* Pt2Mo-type VNi2 (Immm), (100) surface, 3.8 Å film: LDA density of states within about 0.2 eV of the Fermi energy 1.573 states/eV per atom
* VAg3 (Pm-3m), (111) face, 9.5 Å thin film: LDA (VWN) (remark: doubtful: it includes the strain energy of another functional's geometry) specific surface energy 1.32 J/m²
* InGa2P2As (Cm): vdW-DF calculated E_gap 0.99 eV
* Zr3Ti2Si3 (P63/mcm), W substituting for Zr, 1 in 12: PBE lattice parameter a 7.784 angstrom, c-axis length 5.302 angstrom, avg. dopant–NN distance (15 neighbors) 3.073 angstrom, volume change per atom -1.634 %
* alpha-NiS (P6_3/mmc), substitutional Cu impurity at the Ni site (Cu_Ni), 16.7% Cu-doped: PBEsol lattice parameter a 3.437 angstrom, c-axis length 5.085 angstrom, avg. dopant–NN distance (8 neighbors) 2.441 angstrom, volume change per atom 1.989 %
* CdAl2S4 (I41/amd), Zn substituting for Cd, 1 in 4: PET-OMat-S (machine-learned potential) substitution energy E_sub -0.37 eV
* Pt3TeSe5 (Cm), neutral Se vacancy (V_Se) (site 4 of 5), 27 atoms/cell: optB88-vdW density of states within about 0.4 eV of the Fermi energy 0.359 states/eV per atom
* TiSnS4 (P2/m), sheet, 1 layer: LDA density of states within about 0.2 eV of the Fermi energy 0.200 states/eV per atom
* Pb3ZrTi2O9 (Pmm2), neutral antisite Zr on the Pb sublattice (Zr_Pb) (site 2 of 2), vs. pure elements, 30 atoms/cell: r2SCAN (remark: doubtful: it includes the strain energy of another functional's geometry) defect formation enthalpy ΔHf -2.12 eV
* In4TeSe2S, free-standing 2D crystal: LAK (remark: doubtful) CBM depth below vacuum 4.09 eV
* ordered Ba0.5Sr0.5Te (P4/mmm): r2SCAN+D3(BJ) static dielectric constant 11.4
* Hf2S2SeTe (P3m1), neutral Te self-interstitial (Te_i), vs. pure elements, 24 atoms/cell: PET-OMAD-S (machine-learned potential) (remark: doubtful: it includes the strain energy of another functional's geometry) defect formation enthalpy ΔHf 2.23 eV